DFT results

| crystal | symmetry | theory | remark | result |
|---|---|---|---|---|
| MgCd4S5 | I-4 | r2SCAN+rVV10 | - | Cd 4d electron count per atom (filled states) 10; barycentre of the filled part of the Cd 4d band referenced to the valence band edge E$_{v}$ -7.39 eV; S 3p electron count per atom (filled states) 5.3; barycentre of the filled part of the S 3p band referenced to the valence band edge E$_{v}$ -1.87 eV |
| Cr$_{12}$Fe$_{3}$S$_{20}$ | P$\bar{1}$ | HSE06 hybrid DFT | - | theoretical smallest direct band-gap energy E$_{g}$,dir 0.50 eV |
| MgZn2-type Re$_{2}$Y | - | r2SCAN meta-GGA | - | bulk modulus K 214 GPa |
| MnAsS$_{4}$ | C2/m | r2SCAN+rVV10 | - | second-order elastic constant C$_{11}$ 34.8 GPa; second-order elastic constant C$_{12}$ 12.7 GPa; second-order elastic constant C$_{13}$ 17.1 GPa; second-order elastic constant C$_{22}$ 147 GPa; second-order elastic constant C$_{23}$ 31.8 GPa; second-order elastic constant C$_{33}$ 164 GPa |
| KTeO$_{2}$F | P2$_{1}$/c | r2SCAN meta-GGA | - | avg. Bader charge (K) 0.89 e; avg. Bader charge (Te) 2.39 e; avg. Bader charge (O) -1.24 e; avg. Bader charge (F) -0.79 e |
| Ga$_{2}$ZnIr$_{2}$NiHf$_{3}$ | Amm2 | r2SCAN meta-GGA | - | N(E$_{F}$) including spin-orbit coupling 0.67 per eV per atom |
| Zn$_{2}$Li$_{8}$Ge$_{3}$ | R$\bar{3}$c | r2SCAN meta-GGA | metallic, and in good metals electrons carry most of the heat | Pugh's ratio B/G 1.06; longitudinal elastic wave velocity (v$_{l}$) 5.21 km s⁻¹; transverse sound velocity 3.37 km s⁻¹; mean sound speed 3.70 km s⁻¹; Debye temp. 445 K; κ$_{L}$,min 1.1 W/(m K) |
| MgGa2HfO6 | R3 | HSE06 hybrid DFT | - | theoretical energy band gap 5.44 eV |